Simulation summary

PBEsol gives a single Mo adatom on Cu(100) with Al in a quarter of its top layer (remark: not checked against measurements; the added element's arrangement is assumed) a hopping barrier along the easiest diffusion direction of 0.664 eV and an adatom–surface atom exchange barrier, E_ex of 0.374 eV.